Calculated properties

A Mo atom (bonded to 5 S at 2.37 to 2.39 Å; 2.4 Å from the defect's centre; 2.9 Å into the monolayer MoS2 from the other interface) at an S vacancy (charge -2; spin moment 2 μB; 1.6 Å into the monolayer MoS2 from the interface) in a stack of a-Al2O3 on monolayer MoS2 was studied in HSE06 ΔSCF on HSE06+D3(BJ) geometries (remark: atoms' shifts narrowly missed their lab check; one small model of the interface; the mean of any spin-split line), where its core-level Mo 3d binding-energy shift (relative to the same atom without the defect) equals -1.67 eV.